Formula & Symmetry & Functional & Formation energy from the elements [eV per atom] & experiment \\
\hline
Y2TaO5 & #12 & r²SCAN & -3.5 & - \\
Zr2TaBC2 & #63 & r²SCAN & -0.9 & - \\
Cs2Au2Bi & #164 & r2SCANh & -0.4 & - \\
Zn2GeN2 & #7 & r²SCAN & -0.2 & - \\
GeNb2O7 & P21/c & r2SCAN+rVV10 & -2.6 & - \\
IrS2 & Pnma & r2SCAN+rVV10 & -0.5 & formation enthalpy -133.1 kJ/mol (298.15 K) \\
Ir2Si3 & #15 & r²SCAN & -0.6 & - \\
AlF & R-3 & r²SCAN & -2.5 & - \\